DFT results

| Formula | Symmetry | Functional | Result |
|---|---|---|---|
| NbTi2C2 | R-3m | r2SCAN+SOC | near-Fermi-level density of states (DOS, window half-width ≈ 0.2 eV) 0.750 states/eV per atom |
| SrSnP | P4/nmm | PET-OMAD-S (machine-learned potential) | cell volume per atom 28 Å^3/atom |